the dimerized Ge(100)-(2×1) surface with one Cl per dimer atom, after 12.5 O/nm² are adsorbed (surface unit cell of 1.28 nm²) was studied in r²SCAN+rVV10 (remark: a rebuilt layer, which a real surface needn't reach), where its number of severed backbonds in the slab cell equals 18.

Within HSE06 ΔSCF on r²SCAN geometries, the C_O-Si_Al complex in sapphire (Al2O3) (charge -3, atom: Al with 5 O at 1.77 to 2.22 Å and 1 C at 1.89 Å, 1.9 Å from the defect) (remark: such values missed their lab check, which had only other elements) is found to have an Al 2p core-level shift relative to the perfect crystal of -2.53 eV.

a RuAl(110)/Pca2_1-Hf0.5Zr0.5O2(001)/RuAl(110) heterostructure under short-circuit boundary conditions (8 cation planes thick, ordered alloy, CsCl-type RuAl strained to fit the film, abrupt single-domain model, polarization counted from cubic fluorite, with 1/2 O removed and 1/2 N added for each outermost cation at its top interface, polarized away from the top interface) was studied in RPBE on r²SCAN+rVV10 geometries (remark: not checked against measurements; includes any change in the interface's reconstruction), where its energy change from the stoichiometric interface (relative to O2 and N2 at 0 K, uncorrected) equals 2.33 eV per O replaced.

a silicon dangling bond back-bonded to three oxygen atoms near the interface of SiO2 with Si(110) (4.3 Å into the amorphous SiO2 from interface 2, total charge 0, reaction: Si-H + H′2 → Si-H′ + HH′) was studied in r2SCAN meta-GGA (remark: one path at one site in one model; the same calculation in HSE06 missed its lab check), where its initial-state energy relative to the isolated neutral passivated site and gas-phase H2 equals 0.20 eV, its transition-state energy ETS referenced to the isolated neutral passivated dangling bond and H2(g) equals 2.62 eV and its energy of the reaction end point, taking the isolated charge-neutral passivated site plus H2(g) as zero equals 0.11 eV.

Al(iPr-amd)Cl2/Ni2Al3(10-11) (Al-terminated) (iPr-amd: N,N'-diisopropylacetamidinate) was studied in rev-vdW-DF2 (remark: some starts fell apart, so it may be short-lived), where its shortest interfacial C–Al bond, adsorbate C to surface Al equals 2.06 Å, its shortest interfacial N–Al bond, adsorbate N to surface Al equals 2.08 Å, its Al–C bond distance in the adsorbate equals 2.42 Å, its max. C-C bond length (adsorbate) equals 1.53 Å, its longest aluminum-nitrogen bond length in the adsorbate equals 1.93 Å and its longest carbon-nitrogen bond length in the adsorbate equals 1.60 Å.

One N2 molecule in a-Sc2O3 (at one cell's bottleneck, in a ring of 4 Sc and 4 O atoms, centred 1.25 Å from the nearest atom of the undisturbed glass, closest contact N to O 2.25 Å) was studied in r²SCAN+rVV10 (remark: not checked against measurements; a learned potential made the glass; bonds of the glass change; for the intact gas, which may also react with the glass; one of the path's saddles is unconfirmed, so the barrier may be too low; a lower path may be missing), where its ETS − E_gas for permeation (TS: highest point of the easiest path through the glass, gas: free-gas reference state) equals 3.88 eV, its bottleneck energy of the easiest diffusion path through the glass, relative to the most stable site equals 2.89 eV and its zero-point contribution to the permeation barrier equals 0.06 eV.

Within HSE06 hybrid DFT, the P21/c monoclinic phase of Hf0.75Zr0.25O2 with Si dopants occupying 6.25% of cation sites (fully relaxed, single Hf23Zr7Si2O64 SQS) is found to have an orientationally averaged static dielectric constant, clamped cell of 17.2, a smallest principal component of the clamped static dielectric tensor of 14.8, a second-largest principal static permittivity at constant strain of 17.4 and a highest principal component of the static clamped-strain permittivity of 19.4.

gaseous SbF5 (name: antimony pentafluoride) was studied in G0W0@ωB97X-D3(BJ)//ωB97X-D3(BJ) (remark: not checked against measurements), where its BE of occupied level 2 (levels counted from the highest, degeneracies grouped) equals 16.3 eV, its BE of occupied level 3 (levels counted from the highest, degeneracies grouped) equals 16.8 eV, its BE of occupied level 4 (levels counted from the highest, degeneracies grouped) equals 17.4 eV, its BE of occupied level 5 (levels counted from the highest, degeneracies grouped) equals 18.8 eV, its BE of occupied level 6 (levels counted from the highest, degeneracies grouped) equals 22.1 eV and its BE of occupied level 7 (levels counted from the highest, degeneracies grouped) equals 37.4 eV.

A Si atom (in SiH; bonded to H, and to 4 Ta of the surface) of the adsorbed product of the step SiH3* → SiH2* + H* (earlier: SiH4 dissociates at its bond to H) on bare Ta(110) (coverage 0.81 per nm²) was studied in RPBE ΔSCF on r²SCAN+rVV10 geometries (remark: not checked against measurements; the product may have lower forms), where its XPS chemical shift of Si 2p3/2 vs. Si bonded to 4 H in SiH4(g) (adsorbate-free surface work function added) equals -3.58 eV.

the dissociation of adsorbed CH3CHCH3 into adsorbed CH3CCH3 and H on Mo/Si-terminated tetragonal MoSi2(110) was studied in rev-vdW-DF2 (remark: this method missed its lab check), where its activation barrier relative to the adsorbed reactant equals 0.68 eV.

Within r²SCAN on HSE06 geometries, the Lu_Hf-Ta_Hf complex in monoclinic HfO2 (P21/c, no. 14) (charge -1, spin 1/2, about C1 symmetry, nucleus: O with 1 Ta at 2.03 Å and 2 Hf at 2.07 to 2.12 Å, 2.03 Å from the atom with the most spin) is found to have a nuclear quadrupole coupling constant of ¹⁷O of -1.49 MHz and a spin density integrated over the atom's Voronoi cell of 0.034 electrons.

the reaction CH3CH2I* → CH3CHI* + H* on Ru(0001) precovered with 9.8 CO per nm² (1.02 nm² cell) was studied in harmonic transition-state theory on rev-vdW-DF2 (remark: this method missed its lab check on clean surfaces' barriers; an adsorbed state may be short-lived; further bonds break past the saddle), where its base-10 logarithm of the per-site reverse rate constant in s⁻¹ at 300 °C and unit coverages equals 9.5.

the gas-phase dissociation Cu(nacnac)(CNMe) → Cu(CNMe) + nacnac (CNMe: methyl isocyanide, nacnac: N,N'-dimethyl-2,4-pentanediiminato) was studied in B2GP-PLYP-D3(BJ)//ωB97X-D3(BJ) (remark: not checked against measurements; spin-contaminated), where its BDE at 0 K equals 4.69 eV.

Within optB86b-vdW on r²SCAN geometries, vacancy-mediated osmium diffusion in ZrSi2 (Cmcm, no. 63) (replacing Zr, paired with a vacancy on the Zr sublattice, axis lengths c < a < b, element-rich limits from the pure elements or spontaneous vacancy formation, ignoring other compounds) (remark: the same calculation in r2SCAN missed its lab check; an upper bound; diffusion in real samples may be far faster) is found to have a diffusion activation energy at the equilibrium vacancy concentration under Zr-rich conditions of 6.85 eV and a diffusion activation energy at the equilibrium vacancy concentration under Si-rich conditions of 4.84 eV.

CH3C(CH)O on Al/Ru-terminated RuAl(110) was studied in rev-vdW-DF2, where its q_ads (Bader) equals -1.15 e, its adsorbate-induced work function change, one adsorbate per 1.01 nm² equals -0.52 eV and its highest adsorbate normal-mode frequency (harmonic approximation) equals 3040 cm⁻¹.

Nb_Si in zinc-blende SiGe (an ordered alloy, charge -1, spin 1, about Td symmetry, nucleus: Si with 4 Ge at 2.39 to 2.40 Å, 7.87 Å from the atom with the most spin, mean of 12 alike) was studied in PBEsol on HSE06 geometries (remark: the isotropic part lacks core polarization), where its Si-29 contact hyperfine constant equals -1.86 MHz and its anisotropic HF interaction constant b for ²⁹Si (defined by A∥ = a + 2b) equals 0.09 MHz.

Within rev-vdW-DF2, the reaction HCl* → Cl* + H* on Al-terminated Al3Ti(110) precovered with 11.4 Cl per nm² (1.4 nm² cell) (remark: the layer has a lower arrangement that the search missed; the surface itself rearranges; counts from the reactant's rearranged layer; the top may be too high, as its layer is in a higher form than the reactant's; may include a further rebuilding of the surface) is found to have a Cl-H bond length in the transition state (breaking bond) of 1.49 Å, a TS imaginary mode frequency with a frozen slab (absolute value) of 297 cm⁻¹, a net Bader charge of the adsorbate at the transition state of -0.41 e and a ZPE correction to Ea,fwd of -0.08 eV.

P_i in zinc-blende InP (F-43m, no. 216) (M_tot = 0 μ_B at q = +1, M_tot = 1 μ_B at q = 0) was studied in r2SCAN meta-GGA (remark: a lower electronic state was found; from an extrapolated curve; such values missed their lab check), where its reorganisation energy λ for q = 0, starting at the q = +1 equilibrium geometry equals 0.96 eV.

Within PBE0-D3(BJ)//ωB97X-D3(BJ), ion-pair production in the gas phase (e + Co(OAc)3 → Co(OAc)2⁺ + OAc⁻ + e) (remark: not checked against measurements) is found to have a 0 K thermochemical limit for the reaction of 7.42 eV.

Within r2SCAN meta-GGA, a freestanding 0.43-nm-thick (111)-oriented thin film of OsAl (Pm-3m, no. 221) (5 atomic layers, symmetric Al termination) (remark: magnetic here, unlike the bulk, perhaps spuriously) is found to have a relaxed interlayer spacing d_1,2 (layers numbered from the top) of 0.676 Å, a relaxed interlayer spacing d_2,3 (layers numbered from the top) of 0.923 Å and a relaxed interlayer spacing d_3,4 (layers numbered from the top) of 0.923 Å.

Within r2SCAN meta-GGA, Ir migration by the vacancy mechanism in Ru2Al3 (I4/mmm) (on Ru's site, paired with a vacancy of Ru) is found to have a Bader charge on Ir at the saddle point of -2.50 e, a μ(Ir) at the transition state of 0 μ_B, a relaxation volume ΔV_rel at the transition state of 5.0 Å3 and a shortest Ir–Al separation in the transition-state geometry of 2.34 Å.

Within HSE06 hybrid DFT, silicon-site vanadium in 3C-SiC (F-43m, no. 216) (3C polytype, charge -1, spin 1, about Td symmetry, nucleus: V with 4 C at 2.02 Å, part of the defect and with the most spin) (remark: not checked against measurements) is found to have a ⁵¹V nuclear quadrupole coupling constant (NQCC) of 0.00 MHz.

Within harmonic transition-state theory on rev-vdW-DF2, H loss from cyclo[CCH2CH2CCHCH2CHCH]* to the surface, giving cyclo[CCCH2CH2CCHCH2CH]* + H*, on Ir(100) (remark: this method missed its lab check on barriers) is found to have a base-10 logarithm of the forward reaction rate constant in s⁻¹ at 200 °C of 12.0, a base-10 logarithm of the forward reaction rate constant in s⁻¹ at 300 °C of 12.2, a base-10 logarithm of the forward reaction rate constant in s⁻¹ at 400 °C of 12.3 and a base-10 logarithm of the per-site reverse rate constant in s⁻¹ at 300 °C and unit coverages of 7.2.

Fe on Al's site in TiAlN2 (I41/amd) (an ordered alloy) was studied in r2SCAN meta-GGA (remark: not checked against measurements), where its dissolution energy of Fe with elemental bulk Fe and Al as reference states equals 1.83 eV.